{"compound": "Sc- and Nb-codoped o-HfO2 (Pca2₁), Sc at 3.12% and Nb at 3.12% of the cation sublattice", "system": "unstressed, a single quasi-random Hf30ScNbO64 supercell, uniform P reversal in which polar and spacer layers trade places", "method": "GGA-PBEsol", "remark": "not checked against measurements; another path to the same state is lower", "switching barrier [meV per formula unit]": 84.1}